Calculated properties

| Compound | Symmetry | Case | Method | Remark | Result |
|---|---|---|---|---|---|
| Mg₃La₂LuN₃O₃ | C2/m | - | r²SCAN | - | electron effective mass m* 0.35 m_0 |
| ZnSiPAs | Cc | - | r²SCAN | - | volume 20.1 Å^3/atom |
| VSn2PtSe8 | P3m1 | +1.6% uniaxial strain along [0001] | rVV10 | - | lattice parameter a 3.812 Å; cell parameter along the c axis 23.41 Å; D_calc 6.287 g/cm^3; mean nearest-neighbour (NN) spacing 2.667 Å; minimum distance from V to its nearest neighbors 2.588 Å; maximum first-shell bond length around vanadium 2.614 Å |
| La₂OsCuSi₄ | Amm2 | - | r²SCAN | - | average DOS within approximately ±0.2 eV of the Fermi level 0.439 states/eV per atom |
| CoCu3C6N6 | P-31m | on the lattice of CoAg3C6N6 | revTPSS | - | theoretical minimum direct energy gap 2.107 eV |
| Ca₂AgCuS₂F₂ | P-4m2 | - | evGW0@r2SCAN | - | onset of the high-absorption region (α ≥ 10/μm) 4.155 eV; spectral reflectance at 589 nm 16.47 %; RI at 589 nm 2.366; optical extinction coefficient at a wavelength of 589 nm 0.000; RI at 193 nm 2.386; optical extinction coefficient at a wavelength of 193 nm 1.568 |
| ordered In₀.₆Ga₀.₄P₀.₈As₀.₂ | I-4m2 | - | r²SCAN | - | hole conductivity effective mass (directional harmonic mean) 0.169 m_0 |
| AgZnNbO₄ | I-4 | +0.75% (001) biaxial strain | HSE06 | - | theoretical electronic band gap 3.72 eV |
| HfNbGaC | P-6m2 | - | PET-OMat-S (machine-learned potential) | without LO-TO splitting | highest optical phonon frequency at Γ 633 cm^-1 |
| C₆H₉N₃Te₂ | P2₁ | - | rVV10 | - | volume 13.0 Å^3/atom |
| CaNiPH | P63mc | - | MACE-MPA-0 (machine-learned potential) | - | shear modulus (VRH average) 31.50 GPa; VRH Young's modulus 83.07 GPa; C11 114.1 GPa; C12 69.73 GPa; C13 39.93 GPa; C33 160.0 GPa |
| Zr₆GaSi | P-6m2 | - | PBEsol | - | average DOS within approximately ±0.2 eV of the Fermi level 0.638 states/eV per atom |
| Sr₂BiSbO₆ | R-3 | - | PET-MAD-S 1.6 (machine-learned potential) | - | volume 14.8 Å^3/atom |
| PtF₂ | Pa-3 | - | PBEsol | - | heat of formation -0.56 eV atom⁻¹ |
| LiNbO₂ | P6₃/mmc | -3% [1-100] uniaxial strain | HSE06 | - | theoretical minimum direct energy gap 2.245 eV; hole conductivity effective mass (directional harmonic mean) 0.662 m_0; strain-induced change in total energy 12.56 meV/atom; uniaxial stress (tension positive) -14.09 GPa |
| Zn₄Be₃Se₃Te₄ | R3m | - | PBEsol | - | hole conductivity effective mass (directional harmonic mean) 0.311 m_0 |